First-principles data

Pt<sub>9</sub>Zn<sub>2</sub>Ga in P4/mmm, #123 was studied in r2SCAN meta-GGA, where its real dielectric function ε<sub>1</sub>(633 nm) equals 5.3 and its ε″(633 nm) equals 29.
Within r2SCAN meta-GGA, Heusler SnPd2Ho is found to have a real dielectric function ε<sub>1</sub>(633 nm) of -5.9 and an ε″(633 nm) of 13.
Within r2SCAN meta-GGA, Sc<sub>4</sub>PdCu<sub>2</sub>Zn in R-3m, #166 is found to have a real dielectric function ε<sub>1</sub>(633 nm) of -2.1 and an ε″(633 nm) of 7.8.
Within r2SCAN meta-GGA, Ca3Ni2Sn3 in Cmcm is found to have a real dielectric function ε<sub>1</sub>(633 nm) of 0.21 and an ε″(633 nm) of 15.
Within r2SCAN meta-GGA, TiPd<sub>5</sub>Cu<sub>2</sub> in I4/mmm, #139 is found to have a real dielectric function ε<sub>1</sub>(633 nm) of -8.3 and an ε″(633 nm) of 37.
Within r2SCAN+rVV10, CdSnBi<sub>2</sub> in I-42d, #122 is found to have a real dielectric function ε<sub>1</sub>(633 nm) of 9.5 and an ε″(633 nm) of 11.
Within r2SCAN meta-GGA, HoIrSi<sub>3</sub> in I4mm, #107 is found to have a real dielectric function ε<sub>1</sub>(633 nm) of 0.58 and an ε″(633 nm) of 26.
Within r2SCAN meta-GGA, LuNiSi<sub>3</sub> in Cmmm, #65 is found to have a real dielectric function ε<sub>1</sub>(633 nm) of 8.2 and an ε″(633 nm) of 20.
Within r2SCAN meta-GGA, YTiB4 in P6/mmm is found to have a real dielectric function ε<sub>1</sub>(633 nm) of 6.8 and an ε″(633 nm) of 14.
LaPtAu<sub>11</sub> in C2/m, #12 was studied in r2SCAN meta-GGA, where its real dielectric function ε<sub>1</sub>(633 nm) equals -6.8 and its ε″(633 nm) equals 18.
PdCu3Au3 in R-3 was studied in r2SCAN meta-GGA, where its real dielectric function ε<sub>1</sub>(633 nm) equals -8.2 and its ε″(633 nm) equals 13.
Within r2SCAN meta-GGA, La2Rh9B6 in P6/mmm is found to have a real dielectric function ε<sub>1</sub>(633 nm) of 2.5 and an ε″(633 nm) of 18.